Computed values

An O atom (bonded to 1 H at 0.96 Å and 1 Si at 1.61 Å with an angle of 120°; 3.5 Å into the amorphous SiO2 from the interface) in a stack of SiO2 on 3C-SiC(001) was studied in HSE06 ΔSCF (remark: atoms' shifts narrowly missed their lab check; one small model of the interface), where its oxygen 1s binding energy minus its average over the interior of the amorphous SiO2 layer equals 0.22 eV.

Within HSE06 ΔSCF on r2SCAN geometries, an O atom (neighbours Zn at 1.92 Å (which has 5 O), In at 2.14 Å (5 O), In at 2.28 Å (6 O), In at 2.44 Å (5 O)) in amorphous In-Ga-Zn-O (In:Ga:Zn = 3:2:1) (quenched, defect-free, sample ID 4) (remark: not checked against measurements; a learned potential made the glass) is found to have a ΔE_B(O 1s) with respect to the pristine-film O average of -0.37 eV.

An O atom (bonded to 3 Zr at 2.07 to 2.23 Å; 3.2 Å from the defect's centre; 5.9 Å into the amorphous ZrO2 from the other interface) at an O vacancy (charge 0; 5.7 Å into the amorphous ZrO2 from the interface) in a stack of amorphous ZrO2 on amorphous Al2O3 was studied in PBEsol ΔSCF on HSE06 geometries (remark: atoms' shifts narrowly missed their lab check; one small model of the interface; includes a wider rearrangement of the stack), where its O 1s core-level shift (CLS) referenced to the same atom in the defect-free cell equals 0.05 eV, its O 1s core-level shift in the initial-state approximation, with respect to the same atom in the absence of the defect equals 0.06 eV and its core-hole screening contribution to the O 1s shift with respect to the same atom in the absence of the defect equals -0.01 eV.

An O atom (bonded to N, and to Hf of the surface) of intact adsorbed N2O on monoclinic HfO2(001) after fluorination, with 7.6 F atoms/nm² in bridge sites (coverage = 0.95/nm2) was studied in PBEsol ΔSCF on r2SCAN+rVV10 geometries (remark: not checked against measurements; one of several forms of this termination; the surface is metastable, as it has a lower form), where its O 1s core-electron binding energy shift (ΔCEBE) relative to O bound to N in an isolated N2O molecule equals -0.37 eV.

Interstitial hydrogen paired with hafnium-site lanthanum in zircon-type hafnium silicate (charge 0, atom: O with 1 Si at 1.60 Å, 1 Hf at 2.15 Å and 1 La at 2.29 Å, 2.3 Å from the defect) was studied in PBEsol ΔSCF on r2SCAN geometries (remark: such values missed their lab check), where its change in oxygen 1s binding energy from its perfect-crystal value equals -0.42 eV.

Within HSE06 ΔSCF, an O atom (bonded to 3 Al at 1.73 to 1.93 Å; 2.2 Å from the defect's centre; 2.3 Å into the amorphous Al2O3 from the interface) at an O vacancy (charge +2; 0.4 Å into the amorphous Al2O3 from the interface) in a stack of amorphous Al2O3 film on amorphous InGaZnO4 (remark: atoms' shifts narrowly missed their lab check; one small model of the interface; includes a wider rearrangement of the stack; an unsure alignment; atoms move off their sites) is found to have an O 1s binding energy shift relative to the average inside the defect-free amorphous Al2O3 of 0.69 eV.

Within LAK ΔSCF on r2SCAN geometries, an O atom (neighbours Ga at 1.81 Å (which has 3 O), Ga at 1.88 Å (4 O), Zn at 1.98 Å (4 O); 2.61 Å from the defect) at an O vacancy holding two H (charge 0; as two H on metals; the missing O was bonded to 2 Ga and 1 Zn; nearest metals Ga at 1.8 Å, Ga at 1.9 Å, Zn at 2.5 Å, Ga at 2.6 Å and Zn at 3.2 Å) in amorphous In-Ga-Zn-O (In:Ga:Zn = 1:3:6) (remark: not checked against measurements; a learned potential made the glass) is found to have a ΔE_B(O 1s) with respect to the pristine-film O average of 0.27 eV.

An O atom (neighbours Ga at 1.83 Å (which has 4 O), Ga at 1.84 Å (5 O), Ga at 2.02 Å (5 O)) in amorphous In-Ga oxide (In:Ga = 1:5) (defect-free, quenched sample 4) was studied in r2SCAN ΔSCF (remark: not checked against measurements; a learned potential made the glass), where its ΔE_B(O 1s) with respect to the pristine-film O average equals -0.01 eV.

Within LAK ΔSCF on r2SCAN geometries, an O atom (neighbours Ga at 1.82 Å (which has 4 O), Ga at 1.93 Å (5 O), In at 2.22 Å (2 O); 3.57 Å from the defect) at an O vacancy holding one H (charge -1; as H on metal; the missing O was bonded to 1 In and 2 Ga; nearest metals Ga at 1.8 Å, Ga at 2.0 Å, In at 2.5 Å, Zn at 3.3 Å and Ga at 3.4 Å) in amorphous In-Ga-Zn-O (In:Ga:Zn = 1:4:1) (remark: not checked against measurements; a learned potential made the glass; it may ionize in a larger cell; metals trap two of the electrons, and in HSE06 such forms are almost never as stable as charge +1; without the cell's charged background, about 0.2 eV higher per unit of positive charge) is found to have a ΔE_B(O 1s) with respect to the pristine-film O average of -0.87 eV.

An O atom (in C2H7O3Si; bonded to C and Si; accepting an H bond from O) of the adsorbed product of the step O-Si(OMe)3* + H2O → O-Si(OH)(OMe)2* + MeOH (earlier: Si(OMe)4 binds at O-H and loses OMe as MeOH) on amorphous SiO2 with 4.1 OH per nm² (coverage 0.69 per nm²) was studied in r2SCAN ΔSCF on r2SCAN+rVV10 geometries (remark: not checked against measurements; one small patch, and a learned potential made the glass; the surface is metastable, as it has a lower form; the product may have lower forms), where its core-level O 1s binding-energy shift (relative to O bonded to C and Si in gaseous Si(OMe)4) equals 0.35 eV, its initial-state part of the O 1s shift (relative to O bonded to C and Si in gaseous Si(OMe)4) equals 1.07 eV and its final-state (screening) part of the O 1s shift (relative to O bonded to C and Si in gaseous Si(OMe)4) equals -0.72 eV.

Within r2SCAN ΔSCF, an O atom (neighbours Ga at 1.84 Å (which has 4 O), Ga at 1.95 Å (4 O), Ga at 2.09 Å (4 O); 1.99 Å from the defect) at an O vacancy (charge +2; the missing O was bonded to 3 Ga; nearest metals Ga at 1.7 Å, Ga at 2.4 Å, Ga at 2.7 Å, Ga at 2.9 Å and Ga at 3.2 Å) in amorphous oxide of Ga and Zn in the atomic ratio 5:1 (remark: not checked against measurements; a learned potential made the glass; without the cell's charged background, about 0.2 eV higher per unit of positive charge) is found to have a ΔE_B(O 1s) with respect to the pristine-film O average of 0.52 eV.

Within r2SCAN ΔSCF on HSE06 geometries, an O atom (bonded to 2 Si at 1.72 to 1.73 Å and 1 In at 2.19 Å; 4.6 Å from the defect's centre; 0.3 Å into the amorphous SiO2 from the interface) at an O vacancy (charge +2; 2.9 Å into the amorphous SiO2 from the interface) in a stack of model 2 of the amorphous SiO2/amorphous InGaZnO4 heterostructure (remark: atoms' shifts narrowly missed their lab check; one small model of the interface; includes a wider rearrangement of the stack; atoms move off their sites; not converged with the cell's size) is found to have an O 1s core-level shift (CLS) referenced to the same atom in the defect-free cell of 3.15 eV.

Within HSE06 ΔSCF on r2SCAN geometries, an O atom (neighbours Ga at 1.86 Å (which has 4 O), Ga at 1.90 Å (4 O), Zn at 2.08 Å (5 O); 2.82 Å from the defect) at an O vacancy holding one H (charge +1; as H on metal; the missing O was bonded to 2 Ga and 1 Zn; nearest metals Ga at 1.8 Å, Zn at 2.0 Å, Ga at 2.8 Å, Zn at 3.3 Å and Ga at 3.5 Å) in amorphous In-Ga-Zn-O (In:Ga:Zn = 1:3:2) (remark: not checked against measurements; a learned potential made the glass; includes a lasting rearrangement of the glass; without the cell's charged background, about 0.2 eV higher per unit of positive charge) is found to have a ΔE_B(O 1s) with respect to the pristine-film O average of 0.04 eV.

An O atom (bonded to 1 H at 0.96 Å and 2 Al at 1.80 to 1.88 Å; bonded to the added H; 3.0 Å into the amorphous Al2O3 from the interface) at an O vacancy with added 2 H (charge +4; 2.4 Å into the amorphous Al2O3 from the interface) in a stack of amorphous Al2O3 film on amorphous SiO2 was studied in r2SCAN ΔSCF on HSE06 geometries (remark: atoms' shifts narrowly missed their lab check; one small model of the interface; includes a wider rearrangement of the stack; an unsure alignment; atoms move off their sites; the passivant doesn't stay bonded at the defect), where its O 1s core-level shift (CLS) referenced to the same atom in the defect-free cell equals 3.79 eV.

An O atom (bonded to H and C, and to Al of the surface; donating 2 H bonds to O) of intact adsorbed acetylacetone (enol) on bare α-Al2O3(1-102) (coverage 0.82 per nm²) was studied in PBEsol ΔSCF on r2SCAN+rVV10 geometries (remark: not checked against measurements; at best metastable, as a reacted form is lower), where its O 1s CLS relative to the O bonded to H and C in gas-phase acetylacetone (Hacac) equals 1.15 eV.

An O atom (in C2H7InNO; bonded to H and In) of the adsorbed product of the step O-In(NMe2)2* + H2O → O-In(NMe2)(OH)* + HNMe2 (earlier: In(NMe2)3 monomer binds at O-H and loses NMe2 as HNMe2) on hydroxylated wurtzite ZnO(0001) (5.6 bridging OH/nm²) (coverage = 0.92/nm2) was studied in r2SCAN ΔSCF on r2SCAN+rVV10 geometries (remark: not checked against measurements; the slab has an unscreened polarization field; the product may have lower forms), where its O 1s CLS relative to O coordinated to 2 H in an isolated H2O molecule equals -5.80 eV, its initial-state contribution to the oxygen 1s chemical shift from oxygen with 2 bonded hydrogen neighbours in H2O vapour equals -2.66 eV and its final-state relaxation contribution to the O 1s chemical shift from oxygen bonded to 2 hydrogen atoms in the free H2O molecule equals -3.14 eV.